Calculated properties

- chalcopyrite CdSnAs2 [I-42d], (110) surface, 4.3 Å film: PBEsol+D3(BJ) (remark: doubtful: it includes the strain energy of another functional's geometry) surface energy 0.68 J/m2
- Pb2ZrTiO6 (lead zirconate titanate 50/50) [Amm2], (0 1 0) facet, 8.0 Å thin film: LDA (remark: doubtful: it includes the strain energy of another functional's geometry) surface energy 1.06 J/m2
- corundum-type In2O3 [R-3c], (0001) surface, 9.7 Å film: r2SCAN+D4 surface energy 1.51 J/m2
- R-diniobium pentoxide [C2/m], (1 1 0) facet, 3.7 Å thin film: r2SCAN surface energy 0.66 J/m2
- Ti5MoN6 [C2/m], (1 0 0) facet, 13.4 Å thin film: BLYP (remark: doubtful: it includes the strain energy of another functional's geometry) surface energy 2.19 J/m2
- YbSi [Cmcm], (0 0 1) facet, 5.8 Å thin film: r2SCAN+rVV10 (remark: doubtful: it includes the strain energy of another functional's geometry) surface energy 1.24 J/m2
- TiSiC2 [P63mc], (11-20) facet, 8.1 Å thin film: PBEsol surface energy 2.16 J/m2
- ScRuGe [P-62m], (10-10) facet, 11.9 Å thin film: r2SCAN (remark: doubtful: it includes the strain energy of another functional's geometry) surface energy 2.07 J/m2